DFT results

## low-cristobalite SiO2(101) (single-silanol coverage: 4.9 nm⁻²), band of the O-H stretch of OH bonded to Si (one mode per cell) at the reacting site after the step O-H* + Hf(OiPr)4 → O-Hf(OiPr)3* + iPrOH, cell area 1.6 nm²
r²SCAN+rVV10 results
remark: not checked against measurements; the product may have lower forms
I_IR per cell (E ⊥ surface): 7.8 km/mol

## bare Ru(0001), band of the Si-H stretch of SiH bonded to three Ru (one mode per cell) at the reacting site after the step SiH3* → SiH2* + H* (earlier: SiH4 dissociates at its bond to H), 1.0 nm² cell
rev-vdW-DF2 results
remark: not checked against measurements; other bonds also changed, which the equation doesn't show; the product may have lower forms
I_IR per cell (E ⊥ surface): 39 km/mol

## β-Si3N4(10-10) (NH2: 4.5 nm⁻², NH: 4.5 nm⁻²), band of the wag of NH2 bonded to Si (mixed with the bend of NH bonded to Hf and Si; motion of the slab's own bonds; the lower in wavenumber of 2 such; one mode per cell) at the reacting site after the step N-H* + HfCl4 → N-HfCl3* + HCl, cell area 1.3 nm²
r²SCAN+rVV10 results
remark: not checked against measurements; the product may have lower forms
I_IR per cell (E ⊥ surface): 11 km/mol

## bare W(110), band of the W-O stretch of O bonded to C and two W (mixed with the skeletal bend at C bonded to O, Ru and three W; one mode per cell) at the reacting site after the step Ru(dmbd)(CO)3 → Ru(dmbd)(CO)2* + CO* (dmbd = 2,3-dimethylbutadiene), 1.1 nm² cell
rev-vdW-DF2 results
remark: not checked against measurements; the product may have lower forms
I_IR per cell (E ⊥ surface): 0.0 km/mol

## cubic (zinc-blende) ZnS(110) with H2S adsorbed two-thirds molecularly and one-third dissociatively as SH and H, at one molecule per surface Zn site, band of the Si-S stretch of SH bonded to Si and Zn (one mode per cell) at the reacting site after the step S-H* + SiMe3(NMe2) → S-SiMe3* + HNMe2, cell area 1.2 nm²
r²SCAN+rVV10 results
remark: not checked against measurements; the product may have lower forms
I_IR per cell (E ⊥ surface): 14 km/mol

## silicon (001) (clean, 2x1 reconstruction), band of the bend of SiH bonded to Ge and two Si (2 modes per cell) at the reacting site after the step Ge2H6(g) → Ge2H5* + H* (at the two atoms of one dimer (bare Si and bare Ge)), cell area 2.4 nm²
r²SCAN+rVV10 results
remark: not checked against measurements; the product may have lower forms
I_IR per cell (E ⊥ surface): 0.1 km/mol

## a-InGaZnO4 surface at a coverage of 6.9 OH/nm², band of the Al-O stretch of O bonded to Al and two Zn (one mode per cell) at the reacting site after the step O-AlCl2* + H2O → O-AlCl(OH)* + HCl (earlier: AlCl3 monomer binds at O-H and loses Cl as HCl), cell area 1.2 nm²
rev-vdW-DF2 results
remark: not checked against measurements; one small patch, and a learned potential made the glass; the product may have lower forms
I_IR per cell (E ⊥ surface): 170 km/mol

## aminated monoclinic-phase HfO2(001) surface with 3.8 nm⁻² bridging NH2 plus 3.8 nm⁻² bridging OH, band of the N-H stretch of weakly hydrogen-bonded NH bonded to two Hf and Si (one mode per cell) at the reacting site after the step N-H* + SiMe3(NMe2) → N-SiMe3* + HNMe2, cell area 1.1 nm²
r²SCAN+rVV10 results
remark: not checked against measurements; the product may have lower forms
I_IR per cell (E ⊥ surface): 3.2 km/mol

## Ir(111) (clean), band of the antisymmetric Mo-F stretch of F bonded to Mo (the lower in wavenumber of 2 such; one mode per cell) at the reacting site after the step MoF6 → MoF5* + F*, cell area 1.0 nm²
r²SCAN+rVV10 results
remark: not checked against measurements; the product may have lower forms
I_IR per cell (E ⊥ surface): 0.0 km/mol

## hydroxylated α-Al2O3(0001) (15.3 bridging OH/nm²), band of the Hf-O stretch of O bonded to two Al and Hf (mixed with the Al-O stretch of O bonded to two Al and Hf; one mode per cell) at the reacting site before the step O-HfCl3* + H2O → O-HfCl2(OH)* + HCl (earlier: HfCl4 binds at O-H and loses Cl as HCl), cell area 1.4 nm²
r²SCAN+rVV10 results
remark: not checked against measurements
I_IR per cell (E ⊥ surface): 120 km/mol

## Mo(110) (clean), band of the rock of CH3 bonded to Mo and Si (mixed with the rock of CH3 bonded to Si; the highest in wavenumber of 3 such; one mode per cell) at the reacting site after the step SiMe3(NMe2) → SiMe3* + NMe2*, cell area 1.1 nm²
r²SCAN+rVV10 results
remark: not checked against measurements; the product may have lower forms
I_IR per cell (E ⊥ surface): 23 km/mol

## bare h-La2O3(0001), band of the antisymmetric C-H stretch of CH3 bonded to N (the higher in wavenumber of 2 such; one mode per cell) at the reacting site after the step SiMe3(NMe2) → SiMe3* + NMe2*, cell area 1.2 nm²
rev-vdW-DF2 results
remark: not checked against measurements; the product may have lower forms
I_IR per cell (E ⊥ surface): 7.6 km/mol

## Cu(111) (clean), band of the antisymmetric Cu-O stretch of O bonded to three Cu (2 modes per cell) at the reacting site after the step MoO2Cl2 → MoOCl2* + O*, cell area 0.9 nm²
rev-vdW-DF2 results
remark: not checked against measurements; the product may have lower forms
I_IR per cell (E ⊥ surface): 0.0 km/mol

## hydroxylated MgO(111), with 13.1 bridging OH per nm², band of the antisymmetric deformation of CH3 bonded to N (12 modes per cell) at the reacting site after the step O-H* + Hf(NMe2)4 → O-Hf(NMe2)3* + HNMe2, 0.9 nm² cell
DFT-PBEsol results
remark: not checked against measurements; the product may have lower forms
I_IR per cell (E ⊥ surface): 14 km/mol